{"formula": "the reaction CH3CH2CH2CH3* → CH3CH2CH2CH2* + H* on Mo(110)", "xc": "rev-vdW-DF2", "remark": "not checked against measurements", "reaction energy (each species adsorbed separately) [eV]": -0.75}
{"formula": "Ru(0001) (clean surface)", "case": "reaction SiMe2(nBu)(NMe2) → C8H20NSi* + H* (by C-H scission; SiMe2(nBu)(NMe2) = butyl(dimethylamino)dimethylsilane), supercell area of 1.01 nm²", "xc": "RPBE//r2SCAN+rVV10", "remark": "not checked against measurements", "reaction energy (from the separated reactants to the adsorbed products, with the surface annealed) [eV]": 0.48}
{"formula": "CoF2(ads) → CoF(ads) + F(ads) on the Co(0001) surface", "xc": "optB88-vdW//rev-vdW-DF2", "remark": "this method puts whole depositions too far uphill", "reaction energy (each species adsorbed separately) [eV]": -0.01}
{"formula": "SiOCH model surface of methylated a-SiO2 (2.8 Si-CH3/nm², 1.4 OH/nm²)", "case": "reaction [C2H3O2]* + MoCl5 → Cl* + [C2H3O2]MoCl4 at a full inhibitor layer of acetic acid (bound by AcOH + OH* → C2H3O2* + H2O; 0.7 per nm²), supercell area of 1.45 nm²", "xc": "rev-vdW-DF2//r2SCAN+rVV10", "remark": "not checked against measurements; one patch of a glass that a learned potential made; the slab may have a lower form", "reaction energy (from the separated reactants to the adsorbed products) [eV]": -0.13, "reaction energy (from the separated reactants to the separated products) [eV]": -0.13}
{"formula": "bare Si0.5Ge0.5(100), with buckled dimers (p(2×2))", "case": "etch step Cl2(g) → Cl (on 1 Ge) + Cl (on 1 Si) (Cl2 breaking its Cl-Cl bond), in-plane cell area of 1.22 nm²", "xc": "HSE06-D3(BJ)//r2SCAN+rVV10", "remark": "not checked against measurements; one random arrangement of the alloy", "reaction energy (from the separated reactants to the product) [eV]": -4.72}
{"formula": "Ta(CH3)Cl2(ads) → TaCl2(ads) + CH3(ads) on TaSi2(10-12) with Si termination", "xc": "r2SCAN+rVV10//rev-vdW-DF2", "remark": "this method puts whole depositions too far uphill; the surface itself rearranges", "reaction energy (each species adsorbed separately) [eV]": -0.32}
{"formula": "elementary step AlBrCl2* → AlCl2* + Br* on the Al-terminated (110) surface of γ-TiAl", "xc": "r2SCAN+rVV10//rev-vdW-DF2", "remark": "this method puts whole depositions too far uphill; the slab's lower magnetic state isn't used", "reaction energy (each species adsorbed separately) [eV]": 0.14}
{"formula": "reaction Ir(C2H4)2(Cp)* + H* → Ir(C2H4)2* + CpH* on Al/Ir-terminated IrAl(110)", "xc": "rev-vdW-DF2", "remark": "this method puts whole depositions too far uphill", "reaction energy (each species adsorbed separately) [eV]": -2.15}
{"formula": "reaction MoO2Cl2* + Si* → MoO2Cl* + SiCl* on Si-terminated tetragonal MoSi2(112) precovered with 12.1 O per nm²", "case": "A = 1.24 nm²", "xc": "rev-vdW-DF2", "remark": "this method puts whole depositions too far uphill; the surface itself rearranges; an adsorbed state may be short-lived; it may split as it lands; the layer rearranges into a higher form than its reference, and a lower one may exist; the layer rearranges into a lower form than its reference; the layer has a lower arrangement that the search missed; may include a further rebuilding of the surface", "reaction energy (each species adsorbed separately) [eV]": 0.28}
{"formula": "the reaction Al(N(CH3)2)Br2* → AlBr2* + N(CH3)2* on Al/Sc-terminated Al3Sc(111)", "xc": "rev-vdW-DF2", "remark": "this method puts whole depositions too far uphill", "reaction energy (each species adsorbed separately) [eV]": 0.33}
{"formula": "SiHOC(CH3)(CHC(CH3)(O))(ads) → SiOC(CH3)(CHC(CH3)(O))(ads) + H(ads) on Ir(211)", "xc": "RPBE//rev-vdW-DF2", "remark": "not checked against measurements", "reaction energy (each species adsorbed separately) [eV]": -0.98}
{"formula": "acac(ads) + HCOOH(ads) → Hacac(ads) + HCOO(ads) on Rh(111)", "case": "Hacac: acetylacetone (enol), acac: acetylacetonate", "xc": "RPBE//rev-vdW-DF2", "remark": "not checked against measurements", "reaction energy (each species adsorbed separately) [eV]": -0.36}
{"formula": "a-Al2O3 slab with 7.2 surface OH per nm²", "case": "reaction [C5H7O2]* + Mo(NMe2)4 → NMe2* + [C5H7O2]Mo(NMe2)3* (Mo(NMe2)4 = tetrakis(dimethylamido)molybdenum) at a full inhibitor layer of acetylacetone (enol) (bound by Hacac + OH* → C5H7O2* + H2O; 3.6 per nm²), supercell area of 1.11 nm²", "xc": "rev-vdW-DF2//r2SCAN+rVV10", "remark": "not checked against measurements; in the adsorbed product the ligand only bridges to the surface; one patch of a glass that a learned potential made; the slab has a lower form", "reaction energy (from the separated reactants to the adsorbed products) [eV]": 1.48}
{"formula": "the reaction RhH* → Rh* + H* on Al/Rh-terminated RhAl(110)", "xc": "r2SCAN+rVV10//rev-vdW-DF2", "remark": "this method puts whole depositions too far uphill", "reaction energy (each species adsorbed separately) [eV]": -0.03}
{"formula": "the reaction NH2N* → NH2* + N* on N/Ti-terminated TiN(100)", "xc": "optB88-vdW//rev-vdW-DF2", "remark": "not checked against measurements", "reaction energy (each species adsorbed separately) [eV]": -0.34}
{"formula": "CH2C(CH2)N* → CH2C(CH)N* + H* on the Al-terminated θ-CuAl2(001) surface", "xc": "rev-vdW-DF2", "remark": "not checked against measurements; the surface itself rearranges", "reaction energy (each species adsorbed separately) [eV]": 1.10}